compound	space group	method	result
AgInMgPd	#216	PBEsol	elastic constant C44 62.89 GPa; Drude plasma energy (mean over directions) 8.033 eV; resistivity times mean free path, ρλ (mean over directions) 9.180 10⁻¹⁶ Ω m²; Poisson's ratio (Hill average) 0.361
Al3AsSb2	#119	PET-OMAD-S+D3(BJ) (machine-learned potential)	elastic constant C44 40.08 GPa; Poisson's ratio (Hill average) 0.285; Vickers hardness (empirical estimate) 4.567 GPa; longitudinal speed of sound in a polycrystal 4.873 km/s; transverse speed of sound in a polycrystal 2.672 km/s; elastic Debye temperature 299.0 K
HfNi6Sn	#123	PET-OMat-S (machine-learned potential)	elastic constant C44 107.5 GPa; Poisson's ratio (Hill average) 0.293; longitudinal speed of sound in a polycrystal 5.290 km/s; transverse speed of sound in a polycrystal 2.860 km/s; elastic Debye temperature 405.4 K
Cd2S2SeSn	#156	r²SCAN	elastic constant C44 31.50 GPa; Poisson's ratio (Hill average) 0.317; longitudinal speed of sound in a polycrystal 4.261 km/s; transverse speed of sound in a polycrystal 2.208 km/s; elastic Debye temperature 260.3 K